compound	symmetry	system	functional	calculated least direct gap [eV]
CaAc₂HfS₆	P2₁/c	-	HSE06	3.14
Li₂CoRhO₄	Pm	ISPIN = 1	r²SCAN+U	1.61